Relaxed structures from a DFT study of an O vacancy holding one H in amorphous Ga-Sn oxide (Ga:Sn = 1:1)

They can include metastable forms and reference structures, such as a clean host or a free molecule. Learned potentials proposed many of the starting structures, and made any amorphous part.

A periodic cell (Ga28O98Sn28), relaxed in r2SCAN:
154
Lattice="12.4724 0 0 0 12.4724 0 0 0 12.4724" pbc="T T T"
O 4.528 3.455 0.155
O 11.512 0.04 0.304
Ga 9.111 7.833 0.31
O 9.23 1.937 0.428
Sn 0.434 1.511 0.472
O 8.062 6.293 0.602
Ga 9.722 0.231 0.712
O 7.74 9.098 0.711
Ga 10.23 3.437 0.949
O 2.892 10.851 1.042
O 2.101 2.763 1.105
Ga 12.304 8.133 1.095
O 12.34 10.036 1.069
O 5.919 10.826 1.193
Ga 2.446 4.616 1.256
Ga 7.518 4.653 1.312
O 4.179 1.199 1.473
O 10.491 7.615 1.549
O 1.991 8.026 1.551
O 11.78 2.759 1.681
O 8.851 11.548 1.828
Ga 5.117 3.249 1.921
O 5.823 4.998 1.864
O 4.68 8.237 1.871
Ga 1.179 11.112 1.92
O 6.828 2.629 2.035
O 0.868 5.122 2.027
O 1.136 0.479 2.092
O 9.04 4.08 2.147
Ga 6.408 9.079 2.135
Sn 4.758 11.951 2.348
O 3.322 5.688 2.563
Ga 5.06 6.483 2.645
Ga 3.196 9.137 2.622
Ga 2.544 1.734 2.842
O 6.713 7.422 3.005
O 0.023 7.802 3.037
O 3.954 3.128 3.34
O 11.088 5.361 3.336
Sn 1.641 6.638 3.282
Sn 0.042 3.885 3.448
O 1.711 10.316 3.478
Sn 10.607 7.346 3.579
O 7.097 10.16 3.602
O 4.293 10.389 3.554
O 6.011 0.386 3.669
O 3.383 0.319 3.813
O 8.929 0.929 3.791
Sn 7.279 1.988 3.833
Ga 9.529 4.564 3.849
Sn 8.933 11.139 3.805
O 9.849 9.259 4.048
O 1.326 2.45 4.06
O 8.871 6.324 4.185
O 2.903 7.896 4.195
O 10.908 3.068 4.411
O 5.452 5.627 4.49
O 8.145 3.688 4.711
O 0.899 5.377 4.663
O 10.698 11.857 4.694
Ga 10.469 1.285 4.83
Ga 2.833 11.085 4.771
Sn 7.007 6.933 4.911
Ga 4.713 0.908 5.151
Sn 4.483 3.974 5.248
O 5.907 2.413 5.254
O 5.448 8.373 5.439
Sn 6.419 10.174 5.549
O 10.949 7.446 5.681
O 8.105 11.395 5.695
Ga 3.68 8.178 5.848
O 3.486 2.265 5.916
O 7.839 8.51 5.871
Ga 9.641 8.718 5.887
O 5 11.678 5.932
O 12.148 0.957 5.97
O 3.142 5.317 6.043
O 2.454 12.308 6.226
Sn 1.564 1.684 6.274
O 3.076 9.874 6.253
O 9.714 2.075 6.414
O 0.445 3.431 6.406
Ga 8.368 4.201 6.457
Ga 1.314 5.067 6.481
O 7.41 5.798 6.604
Sn 11.483 11.615 6.597
Ga 11.155 3.254 6.719
O 10.138 4.829 6.767
O 10.181 10.056 6.982
O 5.189 4.287 7.258
Ga 10.943 6.498 7.333
O 3.601 7.414 7.545
O 0.509 10.829 7.454
O 0.305 6.173 7.572
O 6.724 10.349 7.571
Sn 3.706 11.333 7.646
O 7.771 3.005 7.726
Sn 8.575 11.09 7.791
O 9.362 7.495 7.906
O 10.171 12.388 7.977
Sn 3.731 5.483 8.119
O 2.187 4.277 8.166
Ga 7.7 6.731 8.175
O 1.422 1.491 8.282
Sn 9.2 1.65 8.386
O 4.755 0.29 8.504
O 10.979 2.817 8.565
O 4.629 9.694 8.695
O 7.742 0.247 8.759
Sn 6.268 3.685 8.851
O 6.435 7.593 9.109
O 1.139 8.513 9.082
Ga 6.486 9.408 9.184
Ga 0.548 10.299 9.187
Sn 3.134 8.549 9.269
O 8.481 9.758 9.317
O 2.503 10.842 9.308
O 7.609 5.172 9.355
O 11.175 6.927 9.395
Sn 1.411 2.982 9.52
O 4.79 4.754 9.701
Sn 0.613 6.613 9.749
O 11.197 10.152 9.717
O 2.702 6.556 9.781
Sn 9.966 8.494 9.775
Sn 6.014 0.149 10.009
O 0.2 4.607 10.015
O 6.273 2.221 10.182
O 9.187 2.361 10.279
Sn 10.958 3.502 10.449
O 6.4 10.662 10.638
O 2.95 3.04 10.704
O 8.663 7.401 10.892
O 12.44 2.27 11.076
O 0.748 10.775 11.054
Sn 7.296 5.996 11.206
O 4.325 0.007 11.28
O 3.164 8.976 11.291
Sn 2.714 11.121 11.448
Ga 4.342 4.967 11.487
Ga 7.809 2.223 11.587
O 5.473 6.364 11.74
O 7.094 0.47 11.812
O 0.603 7.399 11.844
O 10.47 8.831 11.796
Sn 11.344 10.644 11.773
O 9.401 11.46 11.774
O 1.915 0.569 11.893
O 7.393 3.993 12.011
O 10.396 4.523 11.981
Sn 3.545 1.74 12.072
O 2.823 5.679 12.276
Ga 2.431 7.535 12.279
Sn 7.497 10.952 12.377

A periodic cell (Ga28HO97Sn28, charge +1), relaxed in r2SCAN:
154
Lattice="12.4724 0 0 0 12.4724 0 0 0 12.4724" pbc="T T T"
O 4.576 3.469 0.155
O 11.483 0.064 0.311
Ga 9.091 7.923 0.35
O 9.197 1.994 0.413
Sn 0.418 1.53 0.452
Ga 9.684 0.282 0.674
O 7.698 9.106 0.74
Ga 10.207 3.481 0.936
H 8.097 6.504 0.89
O 2.095 2.798 1.046
Ga 7.549 5.002 1.09
Ga 12.297 8.14 1.098
O 12.333 10.048 1.077
O 2.891 10.882 1.073
O 5.903 10.837 1.236
Ga 2.442 4.637 1.254
O 4.095 1.191 1.489
O 10.459 7.57 1.532
O 2.008 8.05 1.626
O 11.759 2.781 1.652
O 8.806 11.571 1.796
Ga 5.191 3.294 1.918
O 5.902 5.032 1.859
O 4.658 8.251 1.917
Ga 1.167 11.127 1.941
O 6.784 2.458 1.966
O 8.928 4.195 2.014
O 0.872 5.135 2.039
O 1.124 0.499 2.072
Ga 6.366 9.101 2.162
Sn 4.689 11.951 2.353
O 3.316 5.695 2.576
Ga 5.037 6.482 2.647
Ga 3.179 9.134 2.71
Ga 2.553 1.749 2.81
O 6.726 7.415 2.96
O 12.462 7.785 3.02
O 3.971 3.16 3.303
O 11.045 5.307 3.273
Sn 1.627 6.637 3.311
Sn 0.023 3.869 3.431
Sn 10.582 7.291 3.546
O 1.694 10.331 3.511
O 4.284 10.398 3.618
O 5.974 0.313 3.713
O 7.092 10.106 3.654
O 3.345 0.325 3.836
O 8.88 0.861 3.815
Sn 7.227 1.934 3.784
Ga 9.468 4.517 3.751
Sn 8.902 11.14 3.795
O 1.343 2.477 4.028
O 9.741 9.21 4.028
O 8.853 6.289 4.127
O 10.877 3.009 4.333
O 2.887 7.893 4.255
O 5.399 5.656 4.469
O 8.136 3.611 4.636
O 0.833 5.396 4.683
O 10.685 11.819 4.689
Ga 10.452 1.251 4.802
Sn 7.009 6.89 4.847
Ga 2.802 11.094 4.814
Ga 4.68 0.928 5.151
O 5.871 2.431 5.212
Sn 4.44 3.986 5.227
O 5.509 8.392 5.441
O 10.946 7.433 5.602
Sn 6.339 10.257 5.559
O 8.112 11.297 5.718
Ga 9.654 8.727 5.848
O 12.154 0.934 5.946
O 3.457 2.275 5.906
Ga 3.728 8.165 5.879
O 5.005 11.739 6.007
O 3.114 5.338 6.051
O 7.902 8.222 6.147
Sn 1.556 1.674 6.283
O 3.143 9.873 6.289
O 2.453 12.299 6.268
O 9.724 2.027 6.405
O 0.436 3.417 6.382
Ga 8.354 4.091 6.396
Ga 1.29 5.062 6.496
O 7.371 5.681 6.489
O 10.12 4.765 6.639
Sn 11.484 11.603 6.595
Ga 11.154 3.202 6.703
O 10.194 10.025 6.979
Ga 10.941 6.398 7.163
O 5.114 4.243 7.275
O 0.503 10.812 7.465
O 7.726 2.883 7.644
O 0.229 6.141 7.611
O 3.672 7.412 7.582
O 6.744 10.284 7.583
Sn 3.711 11.339 7.694
Ga 7.79 6.929 7.782
Sn 8.598 11.035 7.833
O 9.565 7.377 7.993
O 10.176 12.358 7.99
O 2.171 4.271 8.169
Sn 3.713 5.473 8.152
O 1.408 1.483 8.286
Sn 9.2 1.627 8.4
O 4.765 0.28 8.562
O 10.958 2.839 8.553
O 7.761 0.197 8.797
Sn 6.291 3.67 8.785
O 4.662 9.654 8.775
O 7.679 5.144 9.084
O 6.634 7.545 9.107
O 1.117 8.489 9.103
Ga 6.5 9.414 9.234
Ga 0.527 10.279 9.198
Sn 3.11 8.553 9.299
O 8.503 9.629 9.312
O 2.509 10.8 9.318
Sn 1.425 2.958 9.543
O 4.947 4.918 9.743
O 11.189 10.103 9.743
O 2.695 6.547 9.788
Sn 0.604 6.6 9.828
O 11.162 6.805 9.784
Sn 10.01 8.402 9.86
O 0.254 4.585 10.05
Sn 6.037 0.168 10.056
O 6.285 2.267 10.188
O 9.17 2.409 10.268
Sn 10.958 3.555 10.433
O 3.034 3.041 10.643
Sn 7.122 6.143 10.69
O 6.45 10.671 10.674
O 12.416 2.265 11.054
O 8.666 7.294 11.08
O 0.74 10.798 11.053
O 4.336 0.01 11.318
O 3.164 8.991 11.323
Sn 2.708 11.146 11.471
Ga 7.787 2.342 11.586
Ga 4.442 5.013 11.55
O 7.098 0.527 11.832
Sn 11.333 10.682 11.781
O 9.382 11.491 11.756
O 1.909 0.6 11.862
O 7.441 4.225 11.866
O 5.612 6.418 11.86
O 0.641 7.417 11.931
O 10.415 8.893 11.855
O 10.424 4.563 11.98
Sn 3.545 1.767 12.074
O 2.915 5.732 12.311
Ga 2.462 7.58 12.36
Sn 7.494 11.005 12.439

A periodic cell (Ga28HO97Sn28, charge +1), relaxed in HSE06:
154
Lattice="12.4724 0 0 0 12.4724 0 0 0 12.4724" pbc="T T T"
O 4.578 3.457 0.158
O 11.48 0.068 0.286
O 9.191 1.979 0.418
Ga 9.089 7.948 0.351
Sn 0.423 1.524 0.453
Ga 9.688 0.271 0.683
O 7.695 9.126 0.744
Ga 10.203 3.466 0.926
H 8.07 6.509 0.864
O 2.101 2.798 1.048
O 2.883 10.887 1.041
Ga 7.548 4.995 1.08
Ga 12.279 8.139 1.089
O 12.34 10.047 1.062
Ga 2.439 4.641 1.25
O 5.914 10.859 1.25
O 4.085 1.177 1.494
O 10.443 7.583 1.54
O 11.77 2.788 1.622
O 2.027 8.045 1.636
O 5.9 5.045 1.846
O 8.818 11.585 1.827
Ga 5.19 3.313 1.925
O 4.674 8.256 1.943
Ga 1.182 11.12 1.926
O 6.779 2.481 2.008
O 8.941 4.213 1.999
O 0.877 5.133 2.043
O 1.12 0.492 2.062
Ga 6.373 9.109 2.178
Sn 4.692 11.958 2.363
O 3.316 5.699 2.572
Ga 5.041 6.483 2.657
Ga 3.185 9.123 2.725
Ga 2.546 1.749 2.809
O 6.726 7.421 2.983
O 12.457 7.765 3
O 3.978 3.164 3.312
O 11.049 5.312 3.295
Sn 1.629 6.636 3.302
Sn 0.021 3.872 3.422
Sn 10.58 7.289 3.543
O 1.704 10.334 3.501
O 4.276 10.41 3.606
O 5.955 0.328 3.717
Ga 9.47 4.508 3.741
O 7.089 10.119 3.667
O 3.338 0.326 3.839
Sn 7.212 1.938 3.809
Sn 8.899 11.149 3.809
O 8.845 0.856 3.87
O 1.332 2.487 4.006
O 9.74 9.221 4.022
O 8.856 6.285 4.124
O 10.866 2.997 4.278
O 2.882 7.885 4.264
O 5.409 5.645 4.475
O 8.144 3.607 4.644
O 0.848 5.394 4.67
O 10.671 11.835 4.707
Ga 10.444 1.266 4.809
Ga 2.8 11.098 4.811
Sn 7.017 6.879 4.851
Ga 4.666 0.923 5.156
O 5.857 2.427 5.225
Sn 4.438 3.978 5.229
O 5.516 8.397 5.453
O 10.936 7.445 5.59
Sn 6.338 10.256 5.566
O 8.108 11.273 5.726
Ga 9.653 8.746 5.834
O 12.167 0.925 5.947
O 3.439 2.273 5.896
Ga 3.733 8.169 5.885
O 5.006 11.727 6.004
O 3.115 5.311 6.055
O 7.914 8.207 6.142
Sn 1.554 1.665 6.304
O 3.143 9.876 6.287
O 2.466 12.298 6.279
O 9.746 2.044 6.415
O 0.435 3.411 6.369
Ga 8.368 4.1 6.399
Ga 1.288 5.057 6.484
O 7.385 5.687 6.497
O 10.133 4.766 6.645
Sn 11.47 11.615 6.6
Ga 11.166 3.209 6.743
O 10.185 10.037 6.971
Ga 10.94 6.41 7.145
O 5.113 4.24 7.275
O 0.478 10.828 7.474
O 0.223 6.14 7.598
O 3.664 7.398 7.582
O 6.75 10.268 7.582
O 7.74 2.899 7.652
Sn 3.713 11.32 7.693
Ga 7.803 6.955 7.771
Sn 8.591 11.032 7.833
O 9.577 7.37 8.007
O 10.154 12.364 7.972
Sn 3.71 5.465 8.142
O 2.164 4.284 8.176
O 1.401 1.517 8.295
Sn 9.187 1.625 8.396
O 4.776 0.24 8.56
O 10.947 2.828 8.567
O 7.758 0.193 8.786
Sn 6.288 3.678 8.781
O 4.654 9.629 8.771
O 7.66 5.137 9.097
O 6.664 7.55 9.113
O 1.121 8.492 9.1
Ga 6.497 9.413 9.235
Ga 0.528 10.28 9.197
Sn 3.103 8.545 9.304
O 8.512 9.631 9.304
O 2.518 10.797 9.317
Sn 1.438 2.977 9.555
O 4.915 4.892 9.727
O 2.675 6.55 9.776
Sn 0.603 6.598 9.807
O 11.18 6.843 9.794
O 11.192 10.106 9.758
Sn 10.015 8.415 9.866
O 0.24 4.583 10.028
Sn 6.036 0.171 10.053
O 6.301 2.262 10.158
O 9.187 2.378 10.266
Sn 10.973 3.522 10.436
O 3.027 3.03 10.662
Sn 7.15 6.146 10.693
O 6.456 10.678 10.668
O 0.741 10.814 11.042
O 12.443 2.274 11.059
O 8.676 7.304 11.085
O 4.324 0.024 11.304
O 3.147 8.986 11.315
Ga 4.447 4.998 11.543
Sn 2.703 11.153 11.461
Ga 7.799 2.336 11.57
O 7.096 0.524 11.816
O 5.625 6.395 11.825
Sn 11.34 10.684 11.78
O 9.375 11.469 11.789
O 1.91 0.601 11.87
O 7.447 4.212 11.863
O 0.637 7.41 11.946
O 10.421 8.903 11.857
O 10.415 4.528 11.958
Sn 3.538 1.762 12.09
O 2.928 5.733 12.311
Ga 2.45 7.579 12.362
Sn 7.481 11.013 12.437

A periodic cell (Ga28O98Sn28), relaxed in HSE06:
154
Lattice="12.4724 0 0 0 12.4724 0 0 0 12.4724" pbc="T T T"
O 4.535 3.438 0.162
O 11.509 0.037 0.276
Ga 9.101 7.845 0.315
O 9.224 1.911 0.438
Sn 0.437 1.5 0.471
O 8.076 6.287 0.594
Ga 9.727 0.209 0.732
O 7.728 9.113 0.707
Ga 10.226 3.41 0.947
O 12.34 10.03 1.049
O 2.866 10.836 0.992
O 2.109 2.761 1.104
Ga 12.289 8.13 1.091
Ga 2.439 4.618 1.247
O 5.941 10.856 1.206
Ga 7.525 4.651 1.311
O 4.168 1.178 1.48
O 2.002 8.017 1.549
O 10.479 7.631 1.561
O 11.792 2.757 1.657
Ga 5.119 3.275 1.931
O 5.832 5.012 1.857
O 4.694 8.247 1.888
Ga 1.19 11.103 1.893
O 8.899 11.548 1.88
O 0.872 5.116 2.033
O 1.136 0.47 2.078
O 6.822 2.649 2.075
O 9.05 4.086 2.138
Ga 6.415 9.091 2.15
Sn 4.786 11.969 2.369
O 3.323 5.693 2.55
Ga 5.063 6.488 2.648
Ga 3.197 9.134 2.619
Ga 2.542 1.732 2.842
O 6.71 7.429 3.02
O 0.021 7.782 3.022
O 3.961 3.134 3.346
Sn 1.646 6.636 3.272
Sn 0.045 3.887 3.448
O 11.095 5.367 3.358
O 1.725 10.323 3.459
O 4.287 10.406 3.528
Sn 10.607 7.345 3.583
O 7.098 10.17 3.617
O 6.008 0.405 3.685
O 3.386 0.325 3.82
O 8.903 0.931 3.849
Ga 9.535 4.559 3.841
Sn 8.94 11.142 3.83
Sn 7.272 1.999 3.858
O 1.321 2.456 4.043
O 9.852 9.263 4.055
O 8.873 6.323 4.179
O 2.898 7.893 4.193
O 10.907 3.061 4.374
O 5.457 5.621 4.494
O 8.16 3.686 4.722
O 0.917 5.376 4.65
O 10.688 11.872 4.721
Ga 10.466 1.301 4.843
Ga 2.835 11.093 4.761
Sn 7.013 6.927 4.911
Ga 4.704 0.907 5.165
Sn 4.483 3.971 5.25
O 5.896 2.418 5.262
O 5.45 8.38 5.444
Sn 6.424 10.166 5.557
O 10.935 7.452 5.681
O 8.106 11.372 5.706
Ga 3.681 8.186 5.846
O 3.474 2.268 5.91
O 7.839 8.5 5.865
Ga 9.638 8.732 5.884
O 5.001 11.665 5.927
O 12.161 0.953 5.976
O 3.142 5.291 6.049
O 3.071 9.88 6.24
O 2.465 12.312 6.234
Sn 1.564 1.68 6.29
O 9.738 2.095 6.431
O 0.446 3.429 6.39
Ga 8.385 4.21 6.463
Ga 1.311 5.066 6.472
O 7.42 5.802 6.603
Sn 11.468 11.63 6.608
Ga 11.169 3.264 6.761
O 10.15 4.833 6.783
O 10.17 10.07 6.981
O 5.189 4.292 7.259
Ga 10.941 6.51 7.333
O 3.589 7.402 7.537
O 0.483 10.845 7.466
O 0.3 6.168 7.567
O 6.727 10.346 7.569
Sn 3.703 11.319 7.64
O 7.784 3.023 7.738
Sn 8.569 11.089 7.798
O 9.361 7.492 7.923
O 10.151 12.396 7.969
Sn 3.727 5.478 8.11
O 2.179 4.292 8.176
Ga 7.698 6.739 8.173
O 1.418 1.53 8.289
Sn 9.191 1.653 8.388
O 4.759 0.259 8.495
O 10.973 2.813 8.583
O 7.738 0.249 8.749
O 4.609 9.678 8.676
Sn 6.267 3.698 8.844
O 6.432 7.605 9.087
O 1.139 8.514 9.077
Ga 6.472 9.411 9.173
Ga 0.54 10.295 9.187
Sn 3.122 8.541 9.262
O 8.48 9.758 9.315
O 2.504 10.845 9.304
O 7.59 5.18 9.357
O 11.188 6.956 9.385
Sn 1.431 3.002 9.534
O 4.77 4.739 9.688
Sn 0.611 6.612 9.734
O 11.19 10.141 9.731
O 2.683 6.56 9.766
Sn 9.957 8.493 9.781
Sn 6.006 0.162 9.998
O 0.196 4.607 10.009
O 6.291 2.226 10.153
O 9.206 2.336 10.282
Sn 10.978 3.475 10.456
O 6.391 10.674 10.62
O 2.954 3.031 10.723
O 8.657 7.4 10.892
O 0.737 10.792 11.039
O 12.467 2.279 11.082
Sn 7.32 5.976 11.212
O 4.312 0.024 11.262
O 3.147 8.967 11.27
Sn 2.701 11.129 11.427
Ga 4.349 4.947 11.484
Ga 7.824 2.211 11.577
O 5.498 6.327 11.717
O 7.093 0.464 11.786
O 0.596 7.387 11.846
O 10.46 8.832 11.796
Sn 11.341 10.637 11.769
O 9.386 11.433 11.812
O 1.915 0.572 11.896
O 7.409 3.98 12.014
O 10.393 4.482 11.971
Sn 3.538 1.732 12.091
O 2.838 5.679 12.272
Ga 2.418 7.533 12.271
Sn 7.474 10.948 12.349

A periodic cell (Ga28HO97Sn28, net moment 1 μB), relaxed in r2SCAN:
154
Lattice="12.4724 0 0 0 12.4724 0 0 0 12.4724" pbc="T T T"
O 11.533 0.049 0.311
O 4.509 3.478 0.277
Ga 9.151 7.911 0.321
Sn 0.458 1.509 0.515
O 9.238 1.96 0.472
Ga 9.75 0.256 0.727
O 7.731 9.117 0.691
H 8.208 6.469 0.89
Ga 10.281 3.428 0.986
Ga 12.438 8.109 1.043
O 12.325 10.019 1.045
O 2.781 10.787 1.029
O 2.1 2.71 1.134
Ga 7.681 4.929 1.081
Ga 2.345 4.555 1.216
O 5.991 10.949 1.226
O 4.09 1.11 1.547
O 10.543 7.573 1.502
O 2.033 7.951 1.459
O 4.651 8.536 1.606
O 11.796 2.74 1.75
O 6.021 5.144 1.776
Ga 4.979 6.685 1.776
O 8.889 11.553 1.831
Ga 1.118 11.13 1.925
Ga 5.2 3.513 2.036
O 1.126 0.478 2.144
O 6.757 2.583 2.094
O 9.027 4.171 2.068
O 0.86 5.085 2.112
Ga 6.384 9.201 2.135
O 3.395 5.718 2.306
Ga 3.151 9.245 2.483
Sn 4.858 12.009 2.465
O 6.498 7.472 2.845
Ga 2.61 1.731 2.886
O 0.077 7.777 2.992
Sn 1.73 6.626 3.233
O 3.992 3.173 3.385
O 11.091 5.365 3.449
Sn 10.649 7.376 3.55
O 1.7 10.332 3.471
O 4.292 10.402 3.534
Sn 0.069 3.883 3.555
O 7.117 10.177 3.613
O 6.087 0.359 3.802
O 8.939 0.942 3.809
Ga 9.457 4.658 3.788
Sn 8.948 11.178 3.819
O 3.441 0.339 3.911
Sn 7.283 2.016 3.875
O 8.799 6.414 3.991
O 9.875 9.287 4.029
O 1.382 2.44 4.118
O 2.944 7.92 4.111
O 10.955 3.061 4.488
O 5.595 5.38 4.515
O 8.216 3.687 4.716
O 1.002 5.399 4.678
Sn 6.892 6.883 4.727
O 10.726 11.883 4.705
Ga 2.831 11.091 4.767
Ga 10.473 1.301 4.855
Ga 4.764 0.897 5.266
Sn 4.529 3.951 5.338
O 5.962 2.387 5.366
O 5.436 8.345 5.421
Sn 6.451 10.124 5.562
O 10.901 7.429 5.662
O 8.129 11.363 5.714
Ga 3.659 8.182 5.797
O 7.81 8.428 5.796
Ga 9.605 8.719 5.854
O 12.159 0.986 6.044
O 3.528 2.268 6.004
O 5.043 11.637 5.987
O 3.201 5.341 6.114
O 3.072 9.876 6.234
Sn 1.588 1.7 6.32
O 2.471 12.317 6.259
O 9.711 2.072 6.444
O 0.49 3.469 6.458
Ga 8.389 4.204 6.47
Ga 1.362 5.108 6.515
O 7.435 5.81 6.504
Sn 11.48 11.625 6.603
Ga 11.178 3.252 6.724
O 10.157 4.835 6.806
O 10.176 10.045 6.969
Ga 10.963 6.507 7.337
O 5.18 4.3 7.424
O 0.507 10.828 7.439
O 3.607 7.476 7.546
O 0.329 6.212 7.58
O 6.8 10.266 7.571
Sn 3.723 11.344 7.646
O 7.795 3.033 7.774
Sn 8.608 11.08 7.829
O 9.364 7.545 7.91
Ga 7.707 6.775 8.016
O 10.185 12.381 8.011
Sn 3.77 5.569 8.184
O 1.483 1.541 8.34
O 2.251 4.342 8.267
Sn 9.213 1.658 8.414
O 4.778 0.296 8.518
O 10.991 2.804 8.583
O 4.663 9.714 8.686
O 7.748 0.246 8.779
Sn 6.337 3.749 8.941
O 1.107 8.52 9.05
O 6.488 7.619 9.171
Sn 3.094 8.64 9.242
Ga 6.48 9.484 9.227
Ga 0.514 10.299 9.168
O 7.619 5.295 9.265
O 2.505 10.83 9.273
O 11.161 6.908 9.404
O 8.471 9.754 9.39
Sn 1.469 3.023 9.587
O 11.174 10.123 9.708
Sn 0.616 6.641 9.798
O 2.741 6.634 9.817
Sn 9.941 8.456 9.805
O 4.991 5.058 9.897
Sn 6.018 0.202 10.037
O 0.195 4.623 9.975
O 6.261 2.278 10.239
O 9.198 2.381 10.312
Sn 10.979 3.518 10.46
O 3.122 3.05 10.693
O 6.398 10.705 10.675
Sn 6.85 6.339 10.882
O 8.648 7.318 11.037
O 0.73 10.843 11.003
O 0.032 2.327 11.12
O 3.176 9.032 11.245
O 4.34 0.014 11.307
Ga 4.021 4.819 11.484
Sn 2.705 11.112 11.46
Ga 7.821 2.305 11.641
O 7.124 0.523 11.815
O 0.7 7.455 11.779
O 10.457 8.853 11.783
Sn 11.353 10.657 11.757
O 9.425 11.495 11.773
O 1.939 0.59 11.898
O 7.439 4.123 11.924
O 10.476 4.519 12.028
O 2.343 5.371 12.069
Sn 3.588 1.723 12.161
Ga 2.654 7.379 12.187
O 4.575 6.541 12.254
Sn 7.529 11.011 12.384

A periodic cell (Ga28HO97Sn28, net moment 1 μB), relaxed in HSE06:
154
Lattice="12.4724 0 0 0 12.4724 0 0 0 12.4724" pbc="T T T"
O 4.607 3.447 0.171
O 11.502 0.084 0.297
Ga 9.116 7.961 0.348
O 9.22 2.001 0.418
Sn 0.443 1.539 0.474
Ga 9.712 0.288 0.698
O 7.71 9.131 0.729
Ga 10.227 3.488 0.938
H 8.064 6.515 0.853
O 12.319 10.053 1.048
O 2.833 10.827 1.028
O 2.122 2.8 1.072
Ga 7.563 4.998 1.125
Ga 12.304 8.148 1.096
O 5.922 10.874 1.247
Ga 2.434 4.642 1.255
O 4.099 1.166 1.512
O 11.785 2.807 1.644
O 10.462 7.606 1.55
O 1.984 8.032 1.567
O 8.825 11.614 1.834
Ga 5.208 3.327 1.938
O 5.92 5.053 1.879
O 4.667 8.272 1.91
Ga 1.159 11.136 1.918
O 6.806 2.506 2.034
O 8.971 4.231 2.019
O 0.871 5.152 2.035
O 1.134 0.504 2.082
Ga 6.373 9.132 2.171
Sn 4.766 11.99 2.415
O 3.322 5.712 2.55
Ga 5.043 6.509 2.647
Ga 3.165 9.174 2.625
Ga 2.571 1.753 2.835
O 6.722 7.446 2.963
O 0 7.799 3.02
O 3.998 3.175 3.321
O 11.069 5.362 3.32
Sn 1.637 6.655 3.283
Sn 0.036 3.897 3.434
O 1.689 10.354 3.488
Sn 10.6 7.34 3.584
O 4.262 10.418 3.564
O 7.101 10.159 3.65
O 6.007 0.359 3.752
Sn 7.247 1.975 3.842
Ga 9.49 4.561 3.756
Sn 8.918 11.178 3.821
O 3.381 0.346 3.865
O 8.888 0.905 3.871
O 1.349 2.505 4.016
O 9.816 9.269 4.037
O 8.861 6.331 4.132
O 2.879 7.918 4.204
O 10.88 3.05 4.3
O 5.425 5.666 4.47
O 8.163 3.667 4.668
O 0.879 5.406 4.654
O 10.693 11.873 4.711
Ga 10.478 1.309 4.83
Sn 7.012 6.934 4.85
Ga 2.81 11.104 4.793
Ga 4.704 0.914 5.209
Sn 4.464 3.992 5.228
O 5.887 2.439 5.257
O 5.467 8.389 5.429
Sn 6.431 10.178 5.596
O 10.918 7.459 5.668
O 8.131 11.331 5.738
Ga 3.692 8.194 5.844
O 3.47 2.292 5.917
Ga 9.638 8.765 5.862
O 12.184 0.953 5.961
O 3.132 5.327 6.045
O 7.847 8.418 5.953
O 5.045 11.681 5.997
Sn 1.577 1.685 6.319
O 3.103 9.889 6.266
O 2.498 12.323 6.272
O 9.767 2.108 6.427
O 0.451 3.437 6.379
Ga 8.404 4.159 6.417
Ga 1.309 5.081 6.466
O 7.406 5.76 6.501
Sn 11.478 11.636 6.598
Ga 11.184 3.276 6.784
O 10.147 4.834 6.774
O 10.189 10.063 6.997
O 5.147 4.292 7.258
Ga 10.948 6.505 7.312
O 0.493 10.858 7.467
O 0.291 6.174 7.575
O 3.639 7.432 7.552
O 6.78 10.288 7.614
O 7.768 2.961 7.674
Sn 3.743 11.327 7.672
Sn 8.605 11.073 7.85
O 9.41 7.493 7.949
Ga 7.732 6.79 7.968
O 10.172 12.4 7.977
Sn 3.721 5.504 8.124
O 2.196 4.294 8.18
O 1.434 1.543 8.315
Sn 9.206 1.659 8.4
O 4.791 0.268 8.547
O 10.986 2.819 8.591
O 4.672 9.65 8.742
O 7.77 0.237 8.796
Sn 6.272 3.675 8.78
O 7.634 5.186 9.142
O 1.13 8.515 9.086
O 6.614 7.571 9.218
Ga 0.538 10.3 9.184
Sn 3.116 8.571 9.279
Ga 6.502 9.442 9.263
O 2.535 10.804 9.305
O 8.499 9.715 9.377
O 11.182 6.92 9.451
Sn 1.461 3.014 9.565
O 4.917 4.899 9.713
O 11.195 10.118 9.737
Sn 0.617 6.619 9.758
O 2.695 6.57 9.766
Sn 9.977 8.457 9.831
O 0.228 4.621 10.016
Sn 6.037 0.193 10.057
O 6.307 2.288 10.182
O 9.193 2.417 10.273
Sn 10.99 3.522 10.457
O 3.035 3.087 10.711
O 6.435 10.705 10.692
Sn 7.12 6.142 10.805
O 0.738 10.841 11.024
O 0.006 2.309 11.081
O 8.707 7.266 11.084
O 4.332 0.042 11.301
O 3.15 8.974 11.293
Ga 4.373 4.946 11.505
Sn 2.707 11.15 11.458
Ga 7.812 2.349 11.584
O 7.116 0.546 11.824
O 10.434 8.886 11.812
Sn 11.343 10.692 11.763
O 9.399 11.484 11.797
O 1.926 0.612 11.887
O 7.476 4.237 11.89
O 5.545 6.352 11.866
O 0.597 7.406 11.867
O 10.448 4.556 11.971
Sn 3.558 1.763 12.108
O 2.869 5.7 12.281
Ga 2.423 7.55 12.291
Sn 7.496 11.033 12.441
